We ran r²SCAN+rVV10 shifted to the HSE06 gap on C12H15N7O2 (P21/m) and found that its n_∞ is 1.78, its clamped-ion dielectric permittivity ε(∞) is 3.18, its index of refraction at 589 nm is 1.83, its long-wavelength Δn is 0.451, its Δn at 589 nm is 0.516 and its Abbe value is 21.
When Rb₂CaPbF₆ (Fm-3m, No. 225) is calculated with HSE06, the calculated smallest valence-to-conduction band separation at the same k-point is 6.32 eV, the calculated SOC-corrected band gap is 5.77 eV and the calculated direct gap E_g,dir with spin-orbit coupling included is 5.77 eV.